Relaxed structures from a DFT study of N on C's site at the 90° Shockley partial in C (Fd-3m)

They can include metastable forms and reference structures, such as a clean host or a free molecule. Learned potentials proposed many of the starting structures, and made any amorphous part.

The defect in the dipole's cell (C575N, net moment 1 μB), relaxed in r2SCAN:
576
Lattice="12.3639 -12.4029 0.0097 13.8274 12.4029 -0.0127 0 0 10.0687" pbc="T T T"
C 12.92 -10.569 0.016
C 14.333 -10.037 0.018
C 9.908 -8.524 0.012
C 14.276 -8.493 0.013
C 11.36 -7.993 0.012
C 15.7 -7.961 0.011
C 6.919 -6.464 0.01
C 11.339 -6.44 0.009
C 15.689 -6.436 0.009
C 12.799 -5.925 0.009
C 17.131 -5.931 0.006
C 12.821 -4.379 0.006
C 17.149 -4.413 0.014
C 14.288 -3.872 0.004
C 18.598 -3.936 0.037
C 5.401 -3.849 0.003
C 9.897 -3.843 0.004
C 22.831 -2.422 0.006
C 9.961 -2.288 0.006
C 2.358 -1.814 0.016
C 11.48 -1.79 0.003
C 2.193 -0.247 0.033
C 11.632 -0.244 0.014
C 0.703 0.264 0.016
C 4.979 0.317 0.047
C 13.119 0.26 -0.001
C 13.257 1.806 0.002
C 22.366 1.76 0.005
C 4.832 1.892 0.008
C 8.999 1.928 0.019
C 19.257 2.226 0.028
C 14.747 2.313 -0.003
C 23.804 2.328 0.004
C 10.432 2.376 0.006
C 19.266 3.813 0.012
C 10.488 3.901 0.006
C 14.818 3.859 -0.001
C 20.754 4.349 0.004
C 7.634 4.438 -0.004
C 11.935 4.395 0.003
C 16.303 4.364 -0.001
C 7.644 5.936 0.01
C 11.957 5.926 0.004
C 16.319 5.922 -0.001
C 9.084 6.431 0.019
C 13.401 6.44 0.001
C 17.789 6.443 0.002
C 9.082 7.941 0.034
C 13.383 7.982 0
C 17.767 8.009 -0.003
C 10.506 8.46 0.004
C 14.821 8.506 -0.001
C 14.755 10.053 -0.002
C 11.857 10.542 -0.007
C 18.637 -2.401 0.056
C 20.081 -1.938 0.128
C 8.777 0.446 0.173
C 20.404 -0.458 0.412
C 7.273 0.457 0.843
C 21.896 -0.448 1.09
C 6.947 1.943 1.141
C 7.662 -3.814 1.233
C 7.674 -2.233 1.202
C 9.264 -1.74 1.248
C 13.801 -0.263 1.25
C 18.101 -0.32 1.225
C 15.299 0.241 1.232
C 24.736 0.245 1.248
C 15.451 1.785 1.247
C 16.979 2.276 1.247
C 5.482 4.457 1.234
C 10.745 -10.588 1.27
C 12.172 -10.052 1.273
C 12.105 -8.505 1.27
C 16.424 -8.47 1.263
C 9.146 -8.028 1.269
C 13.543 -7.982 1.27
C 9.128 -6.451 1.265
C 13.525 -6.44 1.268
C 17.843 -6.441 1.26
C 19.287 -5.961 1.274
C 6.179 -5.939 1.269
C 10.602 -5.926 1.267
C 14.971 -5.925 1.267
C 19.295 -4.462 1.289
C 10.618 -4.366 1.265
C 14.993 -4.391 1.264
C 6.169 -4.348 1.259
C 20.725 -3.971 1.322
C 12.104 -3.86 1.265
C 16.445 -3.894 1.266
C 16.507 -2.356 1.258
C 3.128 -2.321 1.275
C 12.173 -2.313 1.263
C 17.959 -1.882 1.274
C 22.12 -1.944 1.265
C 4.588 -1.761 1.283
C 13.665 -1.807 1.256
C 4.434 -0.199 1.344
C 9.517 -0.19 1.311
C 2.889 0.293 1.305
C 10.975 0.282 1.281
C 19.903 1.697 1.33
C 11.103 1.831 1.268
C 2.711 1.855 1.27
C 21.533 2.218 1.269
C 12.568 2.329 1.263
C 4.099 2.403 1.261
C 8.328 2.473 1.251
C 17.032 3.835 1.254
C 21.491 3.817 1.26
C 12.638 3.871 1.261
C 8.349 3.956 1.263
C 18.528 4.338 1.27
C 9.787 4.423 1.266
C 14.104 4.38 1.258
C 9.803 5.934 1.273
C 14.126 5.925 1.259
C 18.533 5.923 1.262
C 11.239 6.439 1.265
C 15.586 6.442 1.257
C 11.227 7.965 1.266
C 15.565 7.995 1.258
C 12.65 8.492 1.26
C 17.02 8.528 1.258
C 12.591 10.033 1.254
C 14.001 10.567 1.256
C 13.851 12.137 1.255
C 20.724 -2.474 1.359
C 19.554 0.157 1.466
C 7.371 -0.159 2.317
C 22.488 0.198 2.443
C 6.205 2.47 2.438
C 12.923 -10.568 2.532
C 14.334 -10.034 2.535
C 9.904 -8.529 2.527
C 14.276 -8.494 2.529
C 11.358 -7.996 2.527
C 15.7 -7.968 2.526
C 6.918 -6.465 2.526
C 11.338 -6.442 2.526
C 15.687 -6.442 2.525
C 8.391 -5.925 2.52
C 12.798 -5.926 2.525
C 17.124 -5.938 2.521
C 12.819 -4.381 2.523
C 17.138 -4.428 2.525
C 8.396 -4.34 2.51
C 18.577 -3.962 2.533
C 14.285 -3.872 2.521
C 5.432 -3.819 2.523
C 9.892 -3.836 2.524
C 18.595 -2.475 2.526
C 22.826 -2.405 2.531
C 9.944 -2.278 2.528
C 14.352 -2.33 2.514
C 5.39 -2.22 2.515
C 2.35 -1.817 2.529
C 11.471 -1.786 2.527
C 15.816 -1.832 2.508
C 7.021 -1.698 2.45
C 15.946 -0.282 2.494
C 24.034 -0.294 2.483
C 2.187 -0.246 2.539
C 11.624 -0.243 2.542
C 17.405 0.194 2.462
C 0.708 0.264 2.522
C 13.121 0.262 2.524
C 17.657 1.743 2.527
C 13.259 1.807 2.519
C 22.335 1.76 2.502
C 4.807 1.942 2.527
C 8.967 1.877 2.518
C 14.749 2.314 2.512
C 23.795 2.32 2.51
C 10.418 2.353 2.525
C 19.262 3.813 2.548
C 10.479 3.89 2.524
C 14.819 3.861 2.514
C 6.202 3.966 2.476
C 20.754 4.346 2.524
C 11.931 4.388 2.521
C 16.305 4.368 2.513
C 7.633 4.453 2.514
C 11.954 5.923 2.522
C 16.321 5.927 2.514
C 7.64 5.953 2.528
C 9.083 6.436 2.536
C 13.4 6.438 2.519
C 17.796 6.45 2.518
C 13.382 7.98 2.518
C 17.778 8.026 2.514
C 10.501 8.467 2.529
C 14.818 8.504 2.516
C 14.751 10.051 2.514
C 11.849 10.546 2.51
C 19.978 -1.946 2.647
C 8.824 0.317 2.553
C 19.249 2.233 2.577
C 9.08 7.941 2.552
C 5.028 0.445 2.699
C 19.649 -0.457 2.938
C 6.52 0.453 3.377
C 18.145 -0.441 3.596
C 17.923 -1.928 3.733
C 21.943 -0.318 3.74
C 6.849 1.933 3.672
C 10.737 -10.59 3.783
C 12.168 -10.054 3.788
C 12.103 -8.507 3.787
C 16.423 -8.463 3.79
C 9.156 -8.01 3.786
C 13.541 -7.983 3.787
C 9.135 -6.444 3.781
C 13.523 -6.441 3.785
C 17.844 -6.437 3.779
C 6.178 -5.94 3.784
C 10.605 -5.923 3.783
C 14.968 -5.927 3.783
C 19.285 -5.946 3.795
C 6.169 -4.351 3.779
C 10.621 -4.365 3.781
C 14.989 -4.396 3.781
C 19.291 -4.442 3.806
C 20.725 -3.957 3.825
C 12.105 -3.86 3.781
C 16.436 -3.901 3.779
C 7.658 -3.815 3.769
C 16.487 -2.376 3.767
C 3.119 -2.33 3.781
C 12.173 -2.314 3.779
C 7.666 -2.23 3.751
C 22.089 -1.894 3.782
C 4.557 -1.762 3.779
C 13.659 -1.807 3.772
C 9.226 -1.741 3.808
C 13.801 -0.26 3.775
C 4.286 -0.192 3.841
C 15.286 0.248 3.759
C 24.729 0.245 3.754
C 2.839 0.287 3.807
C 10.926 0.289 3.816
C 11.095 1.831 3.787
C 15.441 1.793 3.771
C 2.706 1.859 3.787
C 12.567 2.328 3.779
C 16.96 2.298 3.766
C 21.581 2.291 3.79
C 4.099 2.42 3.788
C 8.292 2.394 3.761
C 17.024 3.847 3.772
C 21.523 3.847 3.78
C 8.329 3.924 3.772
C 12.637 3.871 3.778
C 18.523 4.35 3.788
C 9.776 4.407 3.782
C 14.104 4.379 3.775
C 5.484 4.456 3.755
C 9.794 5.926 3.788
C 14.126 5.924 3.776
C 18.531 5.927 3.779
C 11.236 6.433 3.781
C 15.585 6.44 3.775
C 11.223 7.959 3.781
C 15.564 7.992 3.773
C 12.648 8.492 3.776
C 17.016 8.523 3.773
C 12.588 10.035 3.772
C 14.002 10.568 3.772
C 13.855 12.137 3.762
C 20.715 -2.451 3.856
C 9.371 -0.195 3.857
C 20.126 1.724 3.854
C 20.493 0.177 3.987
C 6.428 -0.178 4.831
C 17.544 0.226 4.938
C 9.908 -8.524 5.046
C 14.276 -8.492 5.047
C 11.36 -7.993 5.046
C 15.701 -7.959 5.045
C 6.919 -6.463 5.045
C 11.339 -6.44 5.043
C 15.69 -6.432 5.043
C 8.393 -5.927 5.037
C 12.799 -5.924 5.043
C 17.131 -5.924 5.039
C 12.82 -4.379 5.041
C 17.149 -4.403 5.043
C 8.401 -4.349 5.027
C 14.287 -3.87 5.038
C 5.401 -3.848 5.037
C 9.898 -3.843 5.039
C 18.617 -2.374 5.025
C 22.817 -2.421 5.04
C 5.342 -2.292 5.028
C 9.961 -2.288 5.041
C 14.346 -2.327 5.026
C 11.479 -1.789 5.038
C 15.806 -1.83 5.013
C 6.796 -1.724 4.962
C 15.987 -0.281 4.988
C 24.082 -0.288 5.015
C 11.631 -0.244 5.049
C 22.635 0.189 4.981
C 13.117 0.261 5.033
C 13.256 1.806 5.037
C 17.694 1.757 4.993
C 22.366 1.761 5.041
C 4.832 1.893 5.043
C 14.746 2.315 5.031
C 23.804 2.329 5.039
C 10.432 2.376 5.041
C 6.207 2.451 4.97
C 19.267 3.815 5.047
C 10.487 3.901 5.041
C 14.818 3.86 5.034
C 6.198 3.957 5.004
C 7.63 4.447 5.029
C 11.934 4.395 5.038
C 16.302 4.366 5.033
C 20.755 4.351 5.038
C 11.956 5.927 5.039
C 16.319 5.922 5.034
C 7.637 5.953 5.04
C 13.401 6.441 5.035
C 17.789 6.443 5.036
C 13.382 7.982 5.034
C 17.767 8.009 5.032
C 10.499 8.463 5.037
C 14.82 8.506 5.033
C 14.754 10.053 5.033
C 11.849 10.543 5.028
C 12.92 -10.568 5.051
C 14.333 -10.036 5.052
C 18.588 -3.909 5.061
C 20.064 -1.932 5.15
C 2.358 -1.814 5.051
C 2.193 -0.246 5.068
C 0.703 0.265 5.051
C 4.979 0.317 5.082
C 8.999 1.929 5.053
C 19.256 2.232 5.063
C 9.079 6.438 5.051
C 9.074 7.946 5.064
C 8.777 0.447 5.208
C 20.398 -0.457 5.441
C 7.273 0.458 5.877
C 17.862 -1.769 6.094
C 21.889 -0.447 6.124
C 7.674 -2.233 6.237
C 18.083 -0.302 6.229
C 6.946 1.944 6.175
C 10.745 -10.588 6.304
C 12.172 -10.051 6.307
C 12.106 -8.504 6.305
C 16.425 -8.468 6.298
C 9.146 -8.027 6.304
C 13.544 -7.98 6.305
C 9.128 -6.451 6.299
C 13.526 -6.437 6.302
C 17.843 -6.434 6.294
C 6.179 -5.939 6.303
C 10.602 -5.926 6.302
C 14.974 -5.92 6.301
C 19.282 -5.947 6.311
C 10.619 -4.366 6.3
C 15 -4.384 6.299
C 19.288 -4.437 6.327
C 6.169 -4.348 6.293
C 12.105 -3.86 6.3
C 16.457 -3.879 6.298
C 7.662 -3.814 6.268
C 3.128 -2.321 6.309
C 12.174 -2.313 6.3
C 16.507 -2.336 6.27
C 22.101 -1.944 6.305
C 4.588 -1.761 6.317
C 13.665 -1.807 6.292
C 9.265 -1.74 6.283
C 13.801 -0.262 6.285
C 9.517 -0.19 6.346
C 15.296 0.243 6.266
C 24.735 0.245 6.283
C 2.889 0.293 6.339
C 10.976 0.282 6.316
C 11.104 1.831 6.303
C 15.45 1.785 6.283
C 2.711 1.856 6.304
C 21.533 2.218 6.303
C 12.568 2.329 6.298
C 16.979 2.278 6.282
C 4.099 2.405 6.295
C 8.328 2.475 6.284
C 17.032 3.836 6.291
C 21.491 3.817 6.295
C 12.638 3.871 6.296
C 8.347 3.96 6.295
C 18.528 4.338 6.305
C 9.786 4.425 6.299
C 14.104 4.38 6.293
C 5.482 4.461 6.269
C 9.8 5.936 6.305
C 14.126 5.925 6.294
C 18.533 5.923 6.297
C 11.237 6.44 6.299
C 15.586 6.441 6.293
C 11.223 7.966 6.298
C 15.565 7.995 6.292
C 12.648 8.493 6.293
C 17.02 8.527 6.292
C 12.587 10.033 6.288
C 13.999 10.567 6.29
C 13.85 12.138 6.289
C 20.719 -3.968 6.355
C 20.693 -2.478 6.394
C 4.435 -0.199 6.378
C 19.901 1.693 6.365
C 19.544 0.149 6.493
C 7.371 -0.159 7.351
C 8.396 -4.34 7.545
C 14.363 -2.33 7.549
C 5.39 -2.22 7.549
C 15.834 -1.831 7.54
C 7.021 -1.698 7.485
C 15.949 -0.285 7.528
C 24.033 -0.294 7.516
C 17.404 0.18 7.492
C 22.486 0.197 7.477
C 22.334 1.759 7.536
C 14.751 2.312 7.548
C 23.795 2.319 7.545
C 6.205 2.47 7.471
C 6.203 3.966 7.509
C 16.306 4.365 7.55
C 7.633 4.453 7.546
C 16.322 5.925 7.55
C 17.778 8.026 7.549
C 14.818 8.504 7.55
C 14.751 10.051 7.548
C 11.847 10.546 7.542
C 12.923 -10.568 7.566
C 14.335 -10.034 7.569
C 9.904 -8.529 7.561
C 14.277 -8.492 7.564
C 11.359 -7.996 7.561
C 15.702 -7.965 7.561
C 6.918 -6.466 7.561
C 11.338 -6.442 7.56
C 15.69 -6.437 7.56
C 8.391 -5.925 7.554
C 12.799 -5.925 7.56
C 17.131 -5.932 7.557
C 12.822 -4.38 7.557
C 17.147 -4.415 7.566
C 18.598 -3.973 7.619
C 14.29 -3.871 7.555
C 5.432 -3.819 7.557
C 9.892 -3.836 7.559
C 22.822 -2.407 7.565
C 9.945 -2.278 7.563
C 2.35 -1.816 7.563
C 11.474 -1.786 7.564
C 2.187 -0.246 7.573
C 11.625 -0.243 7.578
C 0.708 0.265 7.556
C 8.824 0.317 7.587
C 13.123 0.261 7.56
C 17.66 1.734 7.564
C 13.26 1.806 7.554
C 4.808 1.942 7.561
C 8.967 1.878 7.552
C 19.249 2.228 7.611
C 10.418 2.353 7.558
C 19.262 3.811 7.582
C 10.479 3.89 7.557
C 14.82 3.859 7.55
C 20.754 4.345 7.558
C 11.931 4.388 7.555
C 11.954 5.923 7.555
C 7.641 5.952 7.562
C 9.083 6.435 7.57
C 13.4 6.438 7.552
C 17.796 6.449 7.552
C 9.081 7.94 7.586
C 13.381 7.98 7.551
C 10.5 8.467 7.562
C 19.965 -1.976 7.718
C 5.028 0.445 7.732
N 18.669 -2.565 7.759
C 19.63 -0.479 7.974
C 6.52 0.453 8.411
C 18.154 -0.47 8.624
C 6.849 1.932 8.706
C 10.737 -10.59 8.817
C 12.168 -10.054 8.822
C 12.103 -8.507 8.821
C 16.423 -8.464 8.824
C 9.156 -8.012 8.82
C 13.542 -7.983 8.821
C 9.135 -6.445 8.815
C 13.524 -6.441 8.819
C 17.847 -6.442 8.816
C 19.294 -5.967 8.839
C 6.178 -5.941 8.819
C 10.605 -5.923 8.817
C 14.97 -5.927 8.818
C 6.169 -4.351 8.813
C 10.622 -4.365 8.815
C 14.991 -4.397 8.816
C 12.107 -3.86 8.815
C 16.439 -3.906 8.818
C 7.658 -3.816 8.803
C 16.505 -2.388 8.804
C 3.118 -2.33 8.815
C 12.179 -2.315 8.815
C 7.666 -2.23 8.785
C 17.95 -1.96 8.834
C 22.099 -1.897 8.822
C 4.556 -1.762 8.813
C 13.672 -1.807 8.809
C 9.226 -1.741 8.842
C 13.807 -0.262 8.812
C 21.942 -0.322 8.774
C 15.294 0.242 8.796
C 24.73 0.245 8.788
C 2.839 0.287 8.841
C 11.095 1.831 8.821
C 15.445 1.787 8.808
C 2.706 1.859 8.821
C 12.567 2.327 8.813
C 16.964 2.284 8.805
C 21.58 2.287 8.824
C 4.099 2.419 8.822
C 8.292 2.393 8.794
C 17.027 3.84 8.81
C 21.522 3.845 8.814
C 8.331 3.921 8.805
C 12.638 3.871 8.813
C 18.524 4.347 8.823
C 9.777 4.406 8.815
C 14.104 4.378 8.81
C 5.484 4.453 8.79
C 9.796 5.925 8.823
C 14.126 5.924 8.81
C 18.531 5.926 8.814
C 11.237 6.432 8.815
C 15.586 6.439 8.809
C 11.225 7.958 8.814
C 15.564 7.992 8.807
C 12.649 8.491 8.809
C 17.015 8.523 8.807
C 12.59 10.035 8.804
C 14.003 10.568 8.805
C 13.855 12.137 8.795
C 19.306 -4.478 8.861
C 20.736 -3.967 8.867
C 20.734 -2.458 8.907
C 4.286 -0.192 8.875
C 9.372 -0.195 8.891
C 10.927 0.288 8.85
C 20.125 1.717 8.886
C 20.489 0.165 9.02
C 6.428 -0.178 9.865
C 6.796 -1.725 9.996
C 16.001 -0.293 10.028
C 24.083 -0.288 10.049
C 17.555 0.184 9.986
C 22.636 0.19 10.014
C 17.7 1.735 10.035
C 6.207 2.449 10.004
C 6.199 3.954 10.039
C 8.393 -5.928 10.071
C 8.4 -4.349 10.061
C 5.341 -2.292 10.062
C 14.361 -2.329 10.066
C 15.838 -1.835 10.059
